Calculated properties

## trigonal Al<sub>12</sub>CaO<sub>27</sub>Si<sub>4</sub> (P-3, trigonal)
HSE06 results
calculated least direct gap: 7.69 eV